Compound  Space group  Case  Theory  Remark  Result
reaction Mo(C6H6)* → Mo(cyclo[CCHCHCHCHCH])* + H* on Si-terminated Mo5Si3(110)  -  -  optB88-vdW//rev-vdW-DF2  this method puts whole depositions too far uphill  energy of reaction with all species adsorbed separately 0.75 eV
(CH₃)₃CNH₂ on Rh(111) with 2.5 Me-amd nm⁻² preadsorbed  -  1.57 nm² cell, Me-amd: N,N'-dimethylacetamidinate  rev-vdW-DF2  this method missed its lab check on clean surfaces  energy of adsorption (negative = exothermic) -1.07 eV
gaseous ZrOBr2  -  name: dibromooxozirconium  G0W0@ωB97X-D3(BJ)//ωB97X-D3(BJ)  not checked against measurements  electron binding energy of occupied level 1, numbered downward from the highest with degenerate levels taken together 10.9 eV; electron binding energy of occupied level 2, numbered downward from the highest with degenerate levels taken together 11.0 eV; electron binding energy of occupied level 3, numbered downward from the highest with degenerate levels taken together 11.3 eV; electron binding energy of occupied level 4, numbered downward from the highest with degenerate levels taken together 11.5 eV; electron binding energy of occupied level 5, numbered downward from the highest with degenerate levels taken together 12.5 eV; electron binding energy of occupied level 6, numbered downward from the highest with degenerate levels taken together 12.6 eV
SiBr₃CH₃ adsorbed on Si-terminated ZrSi₂(021) (axes c < a < b)  -  -  detailed balance with unit sticking on r2SCAN+rVV10//rev-vdW-DF2  the same calculation in rev-vdW-DF2 missed its lab check on binding energies  desorption rate constant at 200 °C, log10(k/s⁻¹) 12.0; desorption rate constant at 300 °C, log10(k/s⁻¹) 12.8; desorption rate constant at 400 °C, log10(k/s⁻¹) 13.3
a C dangling bond (backed by three C, a C on a Si site of the top layer) near the interface of SiO2 on the polar faces of 4H-SiC (model 4)  -  0.9 Å into the 4H-SiC from interface 1, the Si face, (0001), of 4H-SiC against SiO2, total charge 0, reaction: C-H + NH3 → C-NH2 + H2  r2SCAN+rVV10 + transition-state theory with a kT/h prefactor  one path at one site in one model; the bonds that change differ from those named; not checked against measurements  log₁₀ of the forward reaction rate (s⁻¹) including zero-point energy at 125 °C -31.1; log₁₀ of the forward reaction rate (s⁻¹) including zero-point energy at 400 °C -12.9; log10 k_−1 (k_−1 in s⁻¹, reverse step, ZPE-corrected) at 125 °C -23.5; log10 k_−1 (k_−1 in s⁻¹, reverse step, ZPE-corrected) at 400 °C -8.4
SiH₃N(CH₃)₂(ads) → N(CH₃)₂(ads) + SiH₃(ads) on NiSi(010) (Ni–Si termination, axis order b < a < c)  -  -  rev-vdW-DF2  not checked against measurements; a pose with a barely broken bond is lower  energy of reaction with all species adsorbed separately -0.11 eV
crystalline InGaZnO₄ (R3m) at a substitutional Tl doping level of 1.4×10²¹/cm³ (Zn-site fraction 11.1%)  -  crystal with separate Ga and Zn layers, neutral dopants in a periodic supercell, undoped r2SCAN lattice parameters, without SOC  TASK on r2SCAN geometries  not checked against measurements; its carriers are neither clearly free nor bound  spin magnetic moment per dopant atom 0.81 μB; spin magnetic moment at the Tl site 0.24 μB; magnetic moment on the atoms neighboring Tl 0.29 μB
SiO₂(101) (α-cristobalite) with 4.9 single silanols/nm², post-modified with 0.6 HCl/nm²  -  recoil ejection of SiCl from the surface, COM kick to SiCl along the outward normal, 3 Si-O bonds to slab, group's Si at depth 3.51 Å from topmost atom, A_cell = 1.63 nm², T = 0 K  r2SCAN molecular dynamics  not checked against measurements; it's so stretched that it may come apart  kinetic energy left in the outward centre-of-mass motion of SiCl once free of the surface, estimated for a recoil of 41.5 eV 15.93 eV
GaP (gallium(III) phosphide)  F4̄3m  under (111)[1̄1̄2] shear, all other stress components relaxed  DFT-r2SCAN  -  strain energy at 1.4% shear strain 0.6 meV per atom; strain energy at 3.5% shear strain 3.8 meV per atom; strain energy at 7% shear strain 15.7 meV per atom; strain energy at 10.5% shear strain 36.1 meV per atom; strain energy at 14% shear strain 65.6 meV per atom; strain energy at 17.5% shear strain 104.1 meV per atom
Ge dangling bond back-bonded to two Ge and one O near the HfO₂/Ge(001) interface  -  0.4 Å into the Ge from interface 2, the lower (001) face of Ge against HfO2, total charge 0, reaction: Ge-H + H2O → Ge-OH + H2  r2SCAN+rVV10  one path at one site in one model; an end point may not be fully relaxed; may include a change elsewhere in the stack; the path dips below its start; not checked against measurements  energy change of the reaction (products minus reactants) -0.22 eV
zinc-blende indium(III) phosphide  F4̄3m  tungsten at the indium position, zero net charge, N↑ − N↓ = 1  DFT-r2SCAN  sensitive to a small gap between the defect's levels  force constant k of the W–P stretch (4 nearest P atoms) 9.6 eV/Å²
Ge4Se3S  P-1  Sc on Ge's site, an ordered alloy, on the 2i site with 1 S + 2 Se neighbours at a mean 2.53 Å  DFT-HSE06  less sure for a partly filled d or f shell; this method missed its lab check  charge-state transition level (0/+) referenced to the VBM 1.24 eV; charge-state transition level (0/+) under the CBM 0.22 eV
single Ti adatom on 3% biaxially tensile-strained Cu(100)  -  -  transition-state theory on PBEsol with r2SCAN+rVV10's prefactor  not checked against measurements; the prefactor is assumed, and may be tenfold off  exchange frequency per pathway with a surface atom at 25 °C 690000 s⁻¹; exchange frequency per pathway with a surface atom at 100 °C 1.5e+07 s⁻¹; exchange frequency per pathway with a surface atom at 250 °C 5.2e+08 s⁻¹; exchange frequency per pathway with a surface atom at 400 °C 3.7e+09 s⁻¹
Ti(N(CH₃)₂)4* -> Ti(N(CH₃)₂)3* + N(CH₃)₂* on Si-terminated C54-TiSi₂(111) with 13.2×10¹⁴ H cm⁻² preadsorbed  -  surface cell area 1.82 nm²  optB88-vdW//rev-vdW-DF2  the same calculation in rev-vdW-DF2 missed its lab check on clean surfaces' barriers; the surface itself rearranges; the layer rearranges into a lower form than its reference; the layer has a lower arrangement that the search missed; counts from the reactant's rearranged layer; the top may be too high, as its layer is in a higher form than the reactant's; the search may have missed a lower arrangement of the layer; may include a further rebuilding of the surface  activation energy from the adsorbed reactant 1.66 eV
ScAl  Pm-3m  Na migration by the vacancy mechanism, on Sc's site, paired with a vacancy of Sc  RPBE on r2SCAN geometries  not checked against measurements  E_b(solute–vacancy), with E_b > 0 for attraction 0.03 eV
H_i near the Si₃N₄/GaN interface, both polar faces of GaN  -  z = 1.0 Å into the a-Si₃N₄ from interface 1, GaN Ga face (0001) against amorphous Si₃N₄, coordination 1 N (q = +1) and 1 Si (q = -1)  HISS  one site in one model; a metastable level in HSE06; the defect moves or rebonds away from this site; the same calculation in HSE06 missed its lab check  energy of the 0/-1 transition level relative to the valence-band edge of GaN 1.72 eV